{"formula": "cubic Ag2LaCu", "sg": "F-43m", "xc": "DFT-LDA", "ΔEf [eV/atom]": -0.05}